| compound | symmetry | case | method | result |
|---|---|---|---|---|
| trigonal Mg7Cd5O12 | P-3m1 | - | DD-r2SCANH with spin-orbit coupling | lowest direct band-to-band transition energy minus band gap in DD-r2SCANH 0.00 eV |
| triclinic Hf2TiO6 | P-1 | - | DFT-r2SCAN | bulk modulus B 180 GPa |
| monoclinic Hf3TiWC4 | Cm | - | DFT-r2SCAN | total magnetic moment per atom 0.0 μ_B/atom |
| monoclinic Ba2PdH4 | P21/c | (101) surface plane | r2SCAN+rVV10 | surface energy γ 0.6 J m-2 |
| cubic Zn4B6O12Se | I-43m | - | DFT-r2SCAN | total magnetic moment per atom 0.0 μ_B/atom |
| rhombohedral ordered Na0.2Li0.8H | R-3m | - | DFT-r2SCAN | bulk modulus B 33 GPa |
| trigonal Ti5Ru4 | P-3m1 | - | DFT-r2SCAN | density 8.08 g/cm³; signed distance to the hull of all other phases (positive above) 39 meV/atom; E_coh per atom 6.12 eV atom⁻¹; DOS at E_F 0.44 per eV per atom |
| rhombohedral Li2Be7Nb2O11 | R3m | - | DFT-r2SCAN | density 4.20 g/cm³; signed distance to the hull of all other phases (positive above) 49 meV/atom; E_coh per atom 6.15 eV atom⁻¹ |